[ωB97M-V/SMD//B3LYP-D4 with no outer waters] aqueous-phase ligand exchange [Ni(H2O)6]²⁺ + HO2⁻ → [Ni(HO2)(H2O)5]⁺ + H2O, ligand, in any protonation state: peroxide (remark: this method missed its lab check; the method's mean absolute error on like measurements is 8.1 log units): log10 of the binding constant at 25 °C = 11.0, standard Gibbs energy of reaction at 25 °C = -62.8 kJ/mol
[DLPNO-CCSD(T)/CBS//B3LYP-D4 plus ωB97M-V/SMD solvation with no outer waters] reaction [Zn(NH3)5]²⁺ + NH3 ⇌ [Zn(NH3)6]²⁺ in aqueous solution (remark: the same calculation in ωB97M-V/SMD missed its lab check; the method's mean absolute error on like measurements is 9.5 log units): log10 of the binding constant at 25 °C = -2.2
[PBE0-D3(BJ)/SMD//B3LYP-D4 with no outer waters] the aqueous equilibrium [In(H2O)6]³⁺ + CH5N ⇌ [In(CH5N)(H2O)5]³⁺ + H2O, ligand, in any protonation state: methylamine (remark: the same calculation in ωB97M-V/SMD missed its lab check; the method's mean absolute error on like measurements is 8.8 log units): log10 of the binding constant at 25 °C = 7.5
[ωB97M-V/SMD//B3LYP-D4 with 12 explicit outer waters] aqueous equilibrium [Sc(H2O)7]³⁺ + C2H4O7P2⁴⁻ ⇌ [Sc(C2H5O7P2)(OH)(H2O)3]⁻ + 3 H2O, ligand, in any protonation state: 1-hydroxyethane-1,1-diphosphonate (remark: this method missed its lab check; the method's mean absolute error on like measurements is 1.8 log units): log10 of the binding constant at 25 °C = 22.3, standard Gibbs energy of reaction at 25 °C = -127.4 kJ/mol
[PBE0-D3(BJ)/SMD//B3LYP-D4 with 12 explicit outer waters] the aqueous equilibrium [Al(H2O)6]³⁺ + F⁻ ⇌ [AlF(H2O)5]²⁺ + H2O (remark: the same calculation in ωB97M-V/SMD missed its lab check; the method's mean absolute error on like measurements is 2.2 log units): log10 of the binding constant at 25 °C = 5.8
[DLPNO-CCSD(T)/CBS//B3LYP-D4 plus ωB97M-V/SMD solvation with no outer waters] the aqueous equilibrium [Pt(H2O)4]²⁺ + C3H3N2⁻ ⇌ [Pt(C3H4N2)(OH)(H2O)2]⁺ + H2O, ligand, in any protonation state: pyrazole (remark: the same calculation in ωB97M-V/SMD missed its lab check; the method's mean absolute error on like measurements is 9.5 log units): log10 of the binding constant at 25 °C = 35.0
[DLPNO-CCSD(T)/CBS//B3LYP-D4 plus ωB97M-V/SMD solvation with no outer waters] the aqueous equilibrium [Cu(H2O)4]⁺ + C3H3N2⁻ ⇌ [Cu(C3H4N2)(OH)] + 3 H2O, ligand, in any protonation state: pyrazole (remark: the same calculation in ωB97M-V/SMD missed its lab check; the method's mean absolute error on like measurements is 9.5 log units): log10 of the binding constant at 25 °C = 22.9
[ωB97M-V/SMD//B3LYP-D4 with no outer waters] aqueous-phase reaction of [Cu(H2O)4]⁺ with NCS⁻ giving [Cu(NCS)(H2O)3] + H2O, ligand, in any protonation state: thiocyanate (remark: this method missed its lab check; the method's mean absolute error on like measurements is 8.1 log units): log10 of the binding constant at 25 °C = 8.0, standard Gibbs energy of reaction at 25 °C = -45.8 kJ/mol
[ωB97M-V/C-PCM//B3LYP-D4 with no outer waters] [Ba(H2O)9]²⁺(aq) + Cl⁻(aq) ⇌ [BaCl(H2O)7]⁺(aq) + 2 H2O (remark: the same calculation in ωB97M-V/SMD missed its lab check): log10 of the binding constant at 25 °C = 1.0
[ωB97M-V/C-PCM//B3LYP-D4 with no outer waters] reaction of [In(H2O)6]³⁺ with NH3 in water to yield [In(NH3)(H2O)5]³⁺ and H2O (remark: the same calculation in ωB97M-V/SMD missed its lab check): log10 of the binding constant at 25 °C = 10.9
[LC-ωPBE-D3(BJ)/SMD//B3LYP-D4 with no outer waters] aqueous complexation reaction [Sc(H2O)7]³⁺ + H2PO4⁻ = [Sc(H2PO4)(H2O)5]²⁺ + 2 H2O, ligand, in any protonation state: phosphate (remark: the same calculation in ωB97M-V/SMD missed its lab check; the method's mean absolute error on like measurements is 8.8 log units): log10 of the binding constant at 25 °C = 12.9
[LC-ωPBE-D3(BJ)/SMD//B3LYP-D4 with no outer waters] formation of [Ga(HO2)(H2O)5]²⁺ from [Ga(H2O)6]³⁺ and HO2⁻ in aqueous solution with release of H2O, ligand, in any protonation state: peroxide (remark: the same calculation in ωB97M-V/SMD missed its lab check; the method's mean absolute error on like measurements is 8.8 log units): log10 of the binding constant at 25 °C = 20.3
[ωB97M-V/SMD//B3LYP-D4 with no outer waters] formation of [Ru(C2H4N4)(OH)(H2O)4]²⁺ from [Ru(H2O)6]³⁺ and C2H3N4⁻ in aqueous solution with release of H2O, ligand, in any protonation state: 3-amino-1,2,4-triazole (remark: this method missed its lab check; the method's mean absolute error on like measurements is 8.1 log units): log10 of the binding constant at 25 °C = 31.9, standard Gibbs energy of reaction at 25 °C = -181.9 kJ/mol
[ωB97M-V/SMD//B3LYP-D4 with 12 explicit outer waters plus a DLPNO-CCSD(T) correction found without them] aqueous-phase ligand substitution step [Hg(H2O)6]²⁺ + NH2OH ⇄ [Hg(NH2OH)(H2O)5]²⁺ + H2O, ligand, in any protonation state: hydroxylamine (remark: the same calculation in ωB97M-V/SMD missed its lab check; the method's mean absolute error on like measurements is 2.3 log units): log10 of the binding constant at 25 °C = 6.8
[r2SCAN-D4/SMD//B3LYP-D4 with 12 explicit outer waters] aqueous-phase ligand exchange [Zn(H2O)6]²⁺ + C2H3N4⁻ → [Zn(C2H3N4)(H2O)5]⁺ + H2O, ligand, in any protonation state: 3-amino-1,2,4-triazole (remark: the same calculation in ωB97M-V/SMD missed its lab check; the method's mean absolute error on like measurements is 1.9 log units): log10 of the binding constant at 25 °C = 5.6
[DLPNO-CCSD(T)/CBS//B3LYP-D4 plus ωB97M-V/SMD solvation with no outer waters] aqueous complexation reaction [Al(H2O)6]³⁺ + C5H7O2⁻ = [Al(C5H7O2)(H2O)4]²⁺ + 2 H2O, ligand, in any protonation state: acetylacetonate (remark: the same calculation in ωB97M-V/SMD missed its lab check; the method's mean absolute error on like measurements is 9.5 log units): log10 of the binding constant at 25 °C = 24.0
[ωB97M-V/SMD//B3LYP-D4 with 12 explicit outer waters] [In(C3H2O4)(H2O)4]^+ + C3H2O4^2- = [In(C3H2O4)2(H2O)2]^- + 2 H2O (aqueous), ligand, in any protonation state: malonate (remark: this method missed its lab check; the method's mean absolute error on like measurements is 1.8 log units): log10 of the binding constant at 25 °C = 7.1, standard Gibbs energy of reaction at 25 °C = -40.3 kJ/mol
[DLPNO-CCSD(T)/CBS//B3LYP-D4 plus ωB97M-V/SMD solvation with no outer waters] the aqueous equilibrium [Co(H2O)6]³⁺ + C2H8N2 ⇌ [Co(C2H8N2)(H2O)4]³⁺ + 2 H2O, ligand, in any protonation state: ethylenediamine (remark: the same calculation in ωB97M-V/SMD missed its lab check; the method's mean absolute error on like measurements is 9.5 log units): log10 of the binding constant at 25 °C = 32.2
[LC-ωPBE-D3(BJ)/SMD//B3LYP-D4 with no outer waters] aqueous complexation of [Mn(H2O)6]²⁺ by C6H5O7³⁻ yielding [Mn(C6H5O7)(H2O)4]⁻ plus 2 H2O, ligand, in any protonation state: citrate (remark: the same calculation in ωB97M-V/SMD missed its lab check; the method's mean absolute error on like measurements is 8.8 log units): log10 of the binding constant at 25 °C = 14.8
[r2SCAN-D4/SMD//B3LYP-D4 with no outer waters] [Ge(H2O)4]²⁺(aq) + Cl⁻(aq) ⇌ [GeCl(H2O)2]⁺(aq) + 2 H2O (remark: the same calculation in ωB97M-V/SMD missed its lab check; the method's mean absolute error on like measurements is 8.8 log units): log10 of the binding constant at 25 °C = 15.5
[r2SCAN-D4/SMD//B3LYP-D4 with 12 explicit outer waters] the aqueous equilibrium [TeCl4(H2O)2] + Cl⁻ ⇌ [TeCl5]⁻ + 2 H2O (remark: the same calculation in ωB97M-V/SMD missed its lab check; the method's mean absolute error on like measurements is 1.9 log units): log10 of the binding constant at 25 °C = -1.3
[ωB97M-V/SMD//B3LYP-D4 with 12 explicit outer waters] the aqueous equilibrium [CeF(H2O)7]²⁺ + F⁻ ⇌ [CeF2(H2O)6]⁺ + H2O (remark: this method missed its lab check; the method's mean absolute error on like measurements is 1.8 log units; a structure keeps a stray imaginary mode): log10 of the binding constant at 25 °C = 5.4, standard Gibbs energy of reaction at 25 °C = -30.8 kJ/mol
[ωB97M-V/SMD//B3LYP-D4 with 12 explicit outer waters] aqueous complexation reaction [Al(H2O)6]³⁺ + C2H3O3⁻ = [Al(C2H3O3)(H2O)4]²⁺ + 2 H2O, ligand, in any protonation state: glycolate (remark: this method missed its lab check; the method's mean absolute error on like measurements is 1.8 log units): log10 of the binding constant at 25 °C = 5.5, standard Gibbs energy of reaction at 25 °C = -31.2 kJ/mol
[LC-ωPBE-D3(BJ)/SMD//B3LYP-D4 with no outer waters] formation of [Ru(C4H4NO2)(H2O)5]²⁺ from [Ru(H2O)6]³⁺ and C4H4NO2⁻ in aqueous solution with release of H2O, ligand, in any protonation state: succinimidate (remark: the same calculation in ωB97M-V/SMD missed its lab check; the method's mean absolute error on like measurements is 8.8 log units): log10 of the binding constant at 25 °C = 24.8